{"formula": "amorphous Ga-Zn oxide (Ga:Zn = 1:1)", "case": "O atom (bonded to 2 Ga and 2 Zn; 3.34 Å from the defect) at an O vacancy (charge 0; the missing O was bonded to 2 Ga and 1 Zn; nearest metals Zn at 1.5 Å, Ga at 1.6 Å, Ga at 2.5 Å, Zn at 3.0 Å and Ga at 3.3 Å)", "xc": "r2SCAN meta-GGA", "remark": "such values missed their lab check; a learned potential made the glass; the sign means little, as η is near 1", "NQCC C_Q for ¹⁷O [MHz]": 2.59, "electric-field-gradient (EFG) asymmetry η": 0.91}
{"formula": "In-Ga-O in the amorphous phase (In:Ga at. ratio 1:5)", "case": "O atom (of a hydroxyl; neighbours Ga at 1.91 Å (which has 4 O), Ga at 2.03 Å (5 O); H at 1.005 Å; 1.0 Å from the defect) at interstitial H (charge -1; as a hydroxyl; nearest metals Ga at 2.5 Å, Ga at 2.5 Å, Ga at 2.6 Å, Ga at 2.6 Å and Ga at 2.9 Å)", "xc": "HSE06 on r2SCAN geometries", "remark": "such values missed their lab check; a learned potential made the glass; metals trap two of the electrons, and in HSE06 such forms are almost never as stable as charge +1; includes a lasting rearrangement of the glass", "NQCC C_Q for ¹⁷O [MHz]": 5.82, "electric-field-gradient (EFG) asymmetry η": 0.30}
{"formula": "In-Zn-O in the amorphous phase (In:Zn at. ratio 2:1)", "case": "O atom (bonded to 2 In and 2 Zn; 3.83 Å from the defect) at an O vacancy (charge +2; the missing O was bonded to 1 In and 3 Zn; nearest metals Zn at 1.8 Å, Zn at 2.0 Å, In at 2.7 Å, Zn at 2.7 Å and In at 3.3 Å)", "xc": "r2SCAN meta-GGA", "remark": "such values missed their lab check; a learned potential made the glass", "NQCC C_Q for ¹⁷O [MHz]": -2.85, "electric-field-gradient (EFG) asymmetry η": 0.57}
{"formula": "In-Ga-Zn oxide (amorphous, 2:1:3 metal atomic ratio)", "case": "O atom (bonded to 3 In and 1 Zn; 2.84 Å from the defect) at an O vacancy holding one H (charge -1; as H on metal; the missing O was bonded to 2 In and 2 Zn; nearest metals In at 2.2 Å, In at 2.3 Å, Zn at 2.4 Å, Ga at 2.9 Å and Zn at 3.0 Å)", "xc": "HSE06 on r2SCAN geometries", "remark": "such values missed their lab check; a learned potential made the glass; it may ionize in a larger cell; metals trap two of the electrons, and in HSE06 such forms are almost never as stable as charge +1", "NQCC C_Q for ¹⁷O [MHz]": -2.11}
{"formula": "In-Ga-Zn oxide (amorphous, 2:3:1 metal atomic ratio)", "case": "O atom (bonded to 2 In and 1 Ga; 3.26 Å from the defect) at an O vacancy holding one H (charge +1; as H on metal; the missing O was bonded to 3 In and 1 Ga; nearest metals In at 2.3 Å, In at 2.4 Å, Ga at 2.4 Å, In at 2.5 Å and Ga at 2.8 Å)", "xc": "r2SCAN meta-GGA", "remark": "such values missed their lab check; a learned potential made the glass", "NQCC C_Q for ¹⁷O [MHz]": 5.13, "electric-field-gradient (EFG) asymmetry η": 0.38}
{"formula": "amorphous In-Ga-Zn oxide (In:Ga:Zn = 3:2:1)", "case": "O atom (bonded to 3 In and 1 Zn; 2.66 Å from the defect) at an O vacancy with one H 2.3 Å away (charge -1; as H on metal; the missing O was bonded to 2 In and 2 Ga; the metals nearest to the vacant site are In at 1.8 Å, Ga at 2.2 Å, In at 2.4 Å, Ga at 2.4 Å and In at 2.8 Å)", "xc": "HSE06 on r2SCAN geometries", "remark": "such values missed their lab check; a learned potential made the glass; metals trap two of the electrons, and in HSE06 such forms are almost never as stable as charge +1", "NQCC C_Q for ¹⁷O [MHz]": 3.01}
{"formula": "In-Ga-O in the amorphous phase (In:Ga at. ratio 1:2)", "case": "O atom (bonded to 3 In and 1 Ga at 1.98 to 2.37 Å), undefected host, quenched structure no. 7", "xc": "HSE06 on r2SCAN geometries", "remark": "such values missed their lab check; a learned potential made the glass", "NQCC C_Q for ¹⁷O [MHz]": 3.37}
{"formula": "Ga-Zn-O in the amorphous phase (Ga:Zn at. ratio 5:1)", "case": "O atom (bonded to 2 Ga and 2 Zn; 2.63 Å from the defect) at an O vacancy with one H 2.4 Å away (charge -1; as H on metal; the missing O was bonded to 2 Ga and 1 Zn; the metals nearest to the vacant site are Ga at 1.5 Å, Zn at 1.7 Å, Ga at 2.1 Å, Ga at 2.6 Å and Ga at 2.9 Å)", "xc": "LAK on r2SCAN geometries", "remark": "such values missed their lab check; a learned potential made the glass; metals trap two of the electrons", "NQCC C_Q for ¹⁷O [MHz]": -3.31}
{"formula": "amorphous In-Ga-Zn oxide (In:Ga:Zn = 1:4:1)", "case": "O atom (bonded to 3 Ga at 1.85 to 1.95 Å), defect-free, quenched sample 7", "xc": "HSE06 on r2SCAN geometries", "remark": "such values missed their lab check; a learned potential made the glass", "NQCC C_Q for ¹⁷O [MHz]": 6.87}
{"formula": "In-Zn-O in the amorphous phase (In:Zn at. ratio 5:1)", "case": "O atom (bonded to 3 In; 3.17 Å from the defect) at an O vacancy (charge 0; the missing O was bonded to 3 In; nearest metals In at 1.6 Å, In at 1.7 Å, In at 2.0 Å and In at 3.8 Å)", "xc": "LAK on r2SCAN geometries", "remark": "such values missed their lab check; a learned potential made the glass", "NQCC C_Q for ¹⁷O [MHz]": 3.30}
{"formula": "In-Zn-O in the amorphous phase (In:Zn at. ratio 1:1)", "case": "O atom (bonded to 3 In and 1 Zn; 3.67 Å from the defect) at an O vacancy (charge +2; the missing O was bonded to 2 In and 2 Zn; nearest metals Zn at 2.4 Å, In at 2.5 Å, Zn at 2.7 Å, In at 2.8 Å and Zn at 2.9 Å)", "xc": "HSE06 on r2SCAN geometries", "remark": "such values missed their lab check; a learned potential made the glass", "NQCC C_Q for ¹⁷O [MHz]": -2.35}
{"formula": "amorphous Ga2O3", "case": "O atom (bonded to 3 Ga at 1.85 to 1.94 Å), defect-free, quenched sample 6", "xc": "HSE06 on r2SCAN geometries", "remark": "such values missed their lab check; a learned potential made the glass", "NQCC C_Q for ¹⁷O [MHz]": 4.43}
{"formula": "In-Ga-Zn oxide (amorphous, 1:3:6 metal atomic ratio)", "case": "O atom (bonded to 3 Ga at 1.86 to 1.89 Å), undefected host, quenched structure no. 7", "xc": "HSE06 on r2SCAN geometries", "remark": "such values missed their lab check; a learned potential made the glass", "NQCC C_Q for ¹⁷O [MHz]": 5.77}
{"formula": "In-Ga-Zn oxide (amorphous, 3:1:1 metal atomic ratio)", "case": "O atom (bonded to 1 In and 2 Ga at 1.84 to 2.22 Å), undefected host, quenched structure no. 8", "xc": "r2SCAN meta-GGA", "remark": "such values missed their lab check; a learned potential made the glass", "NQCC C_Q for ¹⁷O [MHz]": 4.51, "electric-field-gradient (EFG) asymmetry η": 0.60}
{"formula": "In-Ga-O in the amorphous phase (In:Ga at. ratio 1:1)", "case": "O atom (bonded to 1 In and 2 Ga; 3.31 Å from the defect) at an O vacancy (charge +2; the missing O was bonded to 2 In and 1 Ga; nearest metals In at 2.3 Å, In at 2.4 Å, Ga at 3.3 Å, In at 3.4 Å and In at 3.6 Å)", "xc": "LAK on r2SCAN geometries", "remark": "such values missed their lab check; a learned potential made the glass", "NQCC C_Q for ¹⁷O [MHz]": 5.86}
{"formula": "amorphous In₂O₃", "case": "O atom (bonded to 4 In at 2.13 to 2.28 Å) (the lower in coupling of 2 such), undefected host, quenched structure no. 7", "xc": "HSE06 on r2SCAN geometries", "remark": "such values missed their lab check; a learned potential made the glass", "NQCC C_Q for ¹⁷O [MHz]": -2.40}